{"formula": "SiO₂/Si(110) (model 2)", "case": "Si atom (bonded to 3 Si at 2.36 to 2.42 Å; 0.0 Å from the defect's centre; 0.9 Å into the Si from the interface) at a Si dangling bond (backed by three Si, a centre of the Pb family) (charge -1; 0.9 Å into the Si from the interface) in a stack", "xc": "PBEsol ΔSCF on HSE06 geometries", "remark": "atoms' shifts narrowly missed their lab check; one small model of the interface; the frozen core made Si's shifts 12% too large in test molecules", "Si 2p chemical shift relative to the same atom in the absence of the defect [eV]": -1.30, "Si 2p binding-energy shift excluding final-state screening, vs. the same atom with no defect [eV]": -1.05, "final-state component of the Si 2p CLS vs. the same atom in the defect-free cell [eV]": -0.25}